Simulation summary

We ran r²SCAN ΔSCF on an In atom (with a share of the trapped electrons; neighbours O at 2.17, 2.18 and 2.44 Å; H at 2.10 Å; nearest metal In at 3.03 Å; 1.89 Å from the defect) at an O vacancy holding one H (charge -1; as H on metal; the missing O was bonded to 2 In and 1 Ga; nearest metals In at 1.9 Å, Ga at 2.1 Å, In at 2.3 Å, Zn at 2.7 Å and Zn at 3.2 Å) in amorphous InGaZnO_x (In/Ga/Zn molar ratio 2/1/1) (remark: not checked against measurements; a learned potential made the glass; it may ionize in a larger cell; metals trap two of the electrons, and in HSE06 such forms are almost never as stable as charge +1; without the cell's charged background, about 0.2 eV higher per unit of positive charge) and found that its In 3d core-level binding energy shift relative to the In average in the defect-free film is -0.41 eV. When a substitutional W impurity at the Hf site in monoclinic HfO$_{2}$ (net magnetization 2 μB (q = -2), 1 μB (q = -3), metastable geometry for q = -2) is calculated with HSE06 (remark: one charge is never the lowest (negative U); the same atoms are lower as another defect), the ΔQ in the one-dimensional configuration coordinate diagram (-2/-3) is 8.88 amu^½ Å and the largest atom displacement on changing charge state, -2/-3 is 1.20 Å. When the S–La pair (neutral atoms, isolated) (lowest state found, E(AB) − E(A) − E(B)) is calculated with scalar-relativistic LDA (remark: not checked against measurements), the energy relative to the separated atoms at R = 2 Å is -5.515 eV and the energy relative to the separated atoms at R = 2.2 Å is -7.000 eV. We ran r²SCAN on Mg$_{2}$Tl in #189 and found that its unit-cell edge length a is 8.167 Å and its unit cell dimension c is 3.585 Å. Experimentally, it has a = 8.083, c = 3.68 Å (Fe2P type, powder, Guinier X-ray diffraction). When the gas-phase ligand-exchange reaction WCl$_{6}$ + AlH$_{3}$ → WHCl$_{5}$ + AlH$_{2}$Cl is calculated with ωB97X-D3(BJ), the distance between the newly bonded W and H atoms in the first product is 1.65 Å, the Mayer's bond order for the new tungsten-hydrogen bond in the first-listed product is 0.87, the Hirshfeld partial charge on the W atom of the first product is 0.53 e, the r_Al–Cl (new bond in product 2) is 2.10 Å, the Al–Cl Mayer bond order in the second product (new bond) is 1.18 and the Hirshfeld charge at the Al center of the second product is 0.52 e. We ran PBEsol ΔSCF on r²SCAN+rVV10 geometries on a C atom (in C6H10; bonded to 2 C, and to Si of the surface) of reacted 3-hexyne (inserted into a surface Si-N bond) on NH$_{2}$/NH-terminated a-Si$_{3}$N$_{4}$ (4.3 NH$_{2}$ nm⁻², 4.3 NH nm⁻²) (0.86 nm⁻² coverage) (remark: not checked against measurements; one small patch, and a learned potential made the glass; the surface is metastable, as it has a lower form; other products may be lower) and found that its core-level C 1s binding-energy shift (relative to C bonded to 2 C in gaseous hexyne) is -2.77 eV. When a Zn atom (neighbours O at 1.97, 2.02, 2.07 and 2.08 Å; H at 1.70 Å; nearest metal Zn at 2.76 Å; 1.7 Å from the defect) at an O vacancy holding two H (charge +1; as two H on metals; the missing O was bonded to 3 In; nearest metals In at 2.1 Å, In at 2.1 Å, In at 2.2 Å, Zn at 3.3 Å and Zn at 3.4 Å) in amorphous oxide of In and Zn in the atomic ratio 5:1 is calculated with LAK on r²SCAN geometries (remark: a learned potential made the glass; the structure isn't a minimum in HSE06; this form is never the stable one in HSE06), the spin-up minus spin-down s-electron count in the atomic PAW sphere is -0.013 electrons, the p spin population ρ$_{p}$ inside the atom's PAW sphere is 0.000 electrons and the d component of the site-projected spin magnetisation (PAW sphere) is 0.084 electrons. We ran HSE06 on r²SCAN geometries on a Zn atom (bonded to 4 O at 1.91 to 2.02 Å) in amorphous InGaZnO_x (In/Ga/Zn molar ratio 1/1/2) (defect-free quenched configuration #5) (remark: such values missed their lab check; a learned potential made the glass) and found that its zinc-67 quadrupolar coupling C_Q is 17.4 MHz. When the gas-phase insertion WF6 + SiH2 → W(SiH2F)F5 is calculated with CCSD(T)//ωB97X-D3(BJ) (remark: the same calculation in ωB97M-V missed its lab check on activation energies; its basis overbinds saddles with such heavy atoms, so the barrier is probably too low), the Δ‡H at 298 K (singlet PES, referenced to separated reactants) is 18.3 kJ mol⁻¹. When N on O's site next to interstitial Cu in alpha-quartz SiO2 in P3221 (charge 0, atom: Si with 3 O at 1.63 to 1.64 Å and 1 N at 1.66 Å, 1.7 Å from the defect) is calculated with PBEsol ΔSCF on r²SCAN geometries (remark: such values missed their lab check; the frozen core may make Si's shifts 10 to 20% too large), the Si 2p core-electron binding energy shift (ΔCEBE) relative to the pristine lattice is -0.97 eV. We ran r²SCAN on an In atom (neighbours O at 2.15, 2.16, 2.19, 2.20 and 2.32 Å; nearest metal In at 3.09 Å; 2.14 Å from the defect) with the most spin in its sphere at an O vacancy (charge +1; the missing O was bonded to 4 In; nearest metals In at 2.1 Å, In at 2.2 Å, In at 2.3 Å, In at 2.7 Å and Ga at 3.6 Å) in amorphous oxide of In and Ga in the atomic ratio 2:1 (remark: not checked against measurements; a learned potential made the glass; this method's Ga and In couplings were 30 to 70% too small in two measured radicals; the isotropic part lacks core polarization; this form is never the stable one in HSE06) and found that its isotropic hyperfine interaction with the indium-115 nucleus is 1916 MHz, its A$_{min}$(¹¹⁵In) (hyperfine principal value of smallest magnitude) is 1848 MHz, its ¹¹⁵In hyperfine coupling tensor principal component (intermediate in magnitude) is 1850 MHz and its largest-magnitude principal value of the ¹¹⁵In hyperfine tensor is 2051 MHz. We ran B2GP-PLYP-D3(BJ)//ωB97X-D3(BJ) on the IrCl2 + H⁺ + 2e⁻ channel in the electron ionization of gas-phase IrHCl2 (remark: not checked against measurements) and found that its thermodynamic threshold (T = 0 K) is 16.26 eV. When the reaction EtSH → SH* + C2H5* (EtSH = ethanethiol) on pristine (100) surface of TiN (1.16 nm² surface unit cell) is calculated with rev-vdW-DF2//r²SCAN+rVV10 (remark: not checked against measurements), the reaction energy from the separated reactants to the adsorbed products is -1.07 eV. When an O vacancy holding one H in amorphous In-Ga oxide (In:Ga = 1:2) (average for 3 sites, each surrounded by 2 In and 1 Ga, Fermi energy at the conduction band edge, chemical potentials set by ½O$_{2}$ and ½H$_{2}$) is calculated with HSE06 (remark: a learned potential made the glass; not checked against measurements), the E^f (q = +1) is 3.39 eV. When OSiO(ads) → SiO(ads) + O(ads) on Al-terminated γ-TiAl(110) is calculated with harmonic transition-state theory on r²SCAN+rVV10//rev-vdW-DF2 (remark: the same calculation in rev-vdW-DF2 missed its lab check on barriers; the slab's lower magnetic state isn't used), the log10(k$_{1}$/s⁻¹), forward step, T = 200 °C is 9.1, the log10(k$_{1}$/s⁻¹), forward step, T = 300 °C is 9.7, the log10(k$_{1}$/s⁻¹), forward step, T = 400 °C is 10.2 and the log₁₀(k_−1/s⁻¹), reverse step, per site with θ = 1 for each reacting adsorbate, T = 300 °C is 6.1. When Mo on In's site in bixbyite In2O3 in Ia-3 (in its lowest form at each charge) is calculated with r²SCAN (remark: the supercell may bias an open shell's anisotropy; not checked against measurements), the minimum principal component of the elastic dipole tensor, charge state +2, Fermi level at the valence band maximum (positive for expansion) is -3.1 eV, the intermediate principal value of the elastic dipole tensor (positive = expansive) for charge state +2, Fermi level at the VBM is -2.8 eV and the P$_{max}$(q = +2, E$_{F}$ = E$_{VBM}$), largest eigenvalue of the elastic dipole tensor (positive = expansion) is -0.1 eV. We ran r²SCAN on a Si dangling bond (backed by two Ge and one O) with added NH2 near the interface of HfO2/SiO2 on Si0.75Ge0.25(001) strained to Si (interface 4: lower (001) face of Si$_{0.75}$Ge$_{0.25}$ abutting SiO$_{2}$, 0.4 Å into Si$_{0.75}$Ge$_{0.25}$) (remark: one site in one model; the site was built around H, so may be tight; a lower structure may be missing; not checked against measurements) and found that its passivation reaction energy (negative if exothermic) exchanging atoms with N2 molecules and H2 molecules (Fermi level at mid-gap of Si0.75Ge0.25) is -2.82 eV and its passivation reaction energy (negative if exothermic) from NH3, releasing 1/2 H2 (Fermi level at mid-gap of Si0.75Ge0.25) is -1.83 eV. When a Ga atom (bonded to 4 O; 3.65 Å from the defect) at an O vacancy (charge +2; the missing O was bonded to 1 In, 1 Ga and 2 Zn; nearest metals Ga at 1.9 Å, In at 2.4 Å, Zn at 2.4 Å, Zn at 2.9 Å and Zn at 3.0 Å) in amorphous In-Ga-Zn oxide (In:Ga:Zn = 3:1:2) is calculated with r²SCAN (remark: such values missed their lab check; a learned potential made the glass; includes a lasting rearrangement of the glass; the sign means little, as η is near 1), the C_Q(⁷¹Ga) is 29.2 MHz and the η$_{Q}$ is 0.92. When F occupying the oxygen site in a-InGaZnO$_{4}$ cooled from the melt at 270 K/ps (O site, original bond lengths Ga–O 1.88 Å, In–O 2.18 Å, Ga–O 2.22 Å, In–O 2.30 Å, E$_{F}$ at the CBM, referenced to ½F$_{2}$ and ½O$_{2}$) is calculated with DD-PBE0 (remark: a learned potential made the glass; not checked against measurements; one site in one model; may include the glass's own relaxation; includes a lasting rearrangement of the glass), the E^f (q = -1) is -0.15 eV. We ran a collision-limit estimate on PBE0-D3(BJ) on the gas-phase reaction CH2Cl2 → CH2Cl + Cl (remark: not checked against measurements) and found that its common logarithm of an upper bound on the high-pressure-limit rate constant in s⁻¹ at 200 °C is -18.5, its common logarithm of an upper bound on the high-pressure-limit rate constant in s⁻¹ at 300 °C is -12.2 and its common logarithm of an upper bound on the high-pressure-limit rate constant in s⁻¹ at 400 °C is -7.8. When the gas-phase ion-pair formation e⁻ + InMe(iBu) → InMe⁻ + iBu⁺ (rearranged) + e⁻ is calculated with ωB97M-V//ωB97X-D3(BJ) (remark: not checked against measurements), the thermodynamic threshold (T = 0 K) is 7.23 eV. When a single Ta-for-Ir substitution 0.3 Å under the mixed Al–Ir termination of IrAl(110) is calculated with BEEF-vdW on rescaled rev-vdW-DF2 geometries (remark: the same calculation in rev-vdW-DF2 missed its lab check on pure metals), the formation energy of substitutional Ta on the Ir site (referenced to the elemental solids) is 1.56 eV and the segregation energy relative to the equivalent site 4.4 Å below the surface (negative if this site is favored) is -1.34 eV. When Al/Ni-terminated NiAl(110) with adsorbed CH$_{3}$NC(CH$_{3}$)NCH$_{2}$ is calculated with rev-vdW-DF2, the shortest C-Ni distance (adsorbate C, surface Ni) is 2.02 Å, the shortest N-Al distance (adsorbate N, surface Al) is 1.99 Å, the shortest N-Ni distance (adsorbate N, surface Ni) is 2.08 Å, the r$_{max}$(C–N), adsorbate-internal bonds is 1.48 Å and the C–C bond distance in the adsorbate is 1.49 Å. We ran HSE06-D3//r²SCAN+rVV10 on H$_{2}$O$_{2}$ precursor or reactant on a fluorinated monoclinic ZrO$_{2}$($\bar{1}$11) surface with 18.0 fluorine atoms per nm² (undissociated, 0.75 molecules/nm²) (remark: not checked against measurements; the surface is metastable, as it has a lower form; a bond of the surface opens) and found that its E$_{ads}$ (negative for stable adsorption) is -0.98 eV. When an isolated AlN(10$\bar{1}$0) slab of 6 cation planes built from the P6_3mc wurtzite phase (2×1 slab, coverage of 2 NH$_{3}$ per 31 Å² on each face) is calculated with one-shot HSE06 on r²SCAN+rVV10 orbitals and geometries (remark: not checked against measurements; sensitive to the arrangement of H), the ionisation potential shift relative to the clean slab (measured from the bulk valence band maximum, averaged over the two faces) is -0.29 eV. We ran r²SCAN on Ir on Ti's site in anatase TiO2 in I41/amd and found that its Q$_{Bader}$(Ir), q = +5 is 2.67 e, its Q$_{Bader}$(Ir), q = +4 is 2.58 e, its Q$_{Bader}$(Ir), q = +3 is 2.47 e, its Q$_{Bader}$(Ir), q = +2 is 2.36 e, its Q$_{Bader}$(Ir), q = +1 is 2.16 e and its Q$_{Bader}$(Ir), q = 0 is 1.92 e. When the removal of one surface atom as MoF4(g) on Mo(100) surface carrying 10.1 adsorbed fluorine atoms per nm², with no termination before adsorption (surface unit cell of 0.79 nm²) is calculated with r²SCAN+rVV10 (remark: not checked against measurements; an upper bound; r2SCAN+rVV10's magnetism here may be an artefact), the E$_{removal}$ (easiest site found, any ligands from the surface) is 6.95 eV. We ran transition-state theory with Eckart tunneling on ωB97M-V//ωB97X-D3(BJ) on the addition MoOF$_{4}$(g) + HI(g) → Mo(OH)F$_{4}$I(g) (remark: not checked against measurements; may be far slower at low pressure) and found that its log10 of the fraction of collisions leading to reaction at 100 °C (high-pressure limit) is -21.2, its log10 of the fraction of collisions leading to reaction at 200 °C (high-pressure limit) is -17.6, its log10 of the fraction of collisions leading to reaction at 300 °C (high-pressure limit) is -15.2 and its log10 of the fraction of collisions leading to reaction at 400 °C (high-pressure limit) is -13.4. When gaseous ZrF4(NHMe2) (name: (dimethylamine)tetrafluorozirconium) is calculated with ωB97M-V//ωB97X-D3(BJ) (remark: the ion is at best metastable), the Zr 4d character of the added electron's orbital in the geometry-optimised anion is 58 %, the Zr 5s character of the added electron's orbital in the geometry-optimised anion is 23 %, the F 2p character of the added electron's orbital in the geometry-optimised anion is 6 %, the fraction of the relaxed anion's excess-electron orbital outside the occupied free-atom shells is 9 % and the excess-electron orbital RMS radius (optimised anion) is 2.0 Å. When the H–Cd pair (neutral atoms, isolated) (collision treated classically, repulsive wall only, lowest state found, as a function of relative translational energy) is calculated with scalar-relativistic PBE0 (remark: not checked against measurements), the cross section for momentum transfer at an energy of 100 eV is 1.07 Å², the cross section for momentum transfer at an energy of 300 eV is 0.523 Å², the cross section for momentum transfer at an energy of 1000 eV is 0.192 Å² and the cross section for momentum transfer at an energy of 3000 eV is 0.0614 Å². When the electron-attachment-induced cleavage of vapor-phase CH$_{3}$CCl$_{3}$ into neutral CCl$_{3}$CH$_{2}$ and the atomic hydrogen anion (parent molecule: 1,1,1-trichloroethane) is calculated with r²SCAN-D4//ωB97X-D3(BJ) (remark: not checked against measurements), the thermodynamic threshold (T = 0 K) is 3.46 eV. When the reaction O-H* + MoCl5 → O-MoCl4* + HCl on Cu$_{2}$O(100) with 5.6 bridging OH/nm² (model of native copper oxide) (1.43 nm² surface unit cell, gas-phase pressure of 10 Pa) is calculated with transition-state theory on optB88-vdW//r²SCAN+rVV10 (remark: r2SCAN+rVV10 missed its lab check on sticking probabilities; a lower path may exist; an electron probably moves on adsorption; includes a rearrangement of the surface), the log10(r$_{net}$ / s⁻¹) per site at 150 °C, competing reactions neglected is 4.2, the log10(r$_{net}$ / s⁻¹) per site at 250 °C, competing reactions neglected is 4.1, the log10(r$_{net}$ / s⁻¹) per site at 350 °C, competing reactions neglected is 4.1 and the log10(r$_{net}$ / s⁻¹) per site at 450 °C, competing reactions neglected is 4.1.